Simulation summary

[r²SCAN+rVV10] (110) face of In₀.₅Ga₀.₅As with no preadsorbed species, etch step *GaBr2 + HBr(g) → *GaBr2-Br + H (on 1 As), where Br is shared with In (HBr splitting its H-Br bond; once the site has reacted with 2 HBr), computational cell spanning 1.46 nm² in the surface plane (remark: the alloy is an ordered stand-in): Δμz per cell (surface with adsorbed products − initial surface, z pointing out of the surface) = 0.02 e Å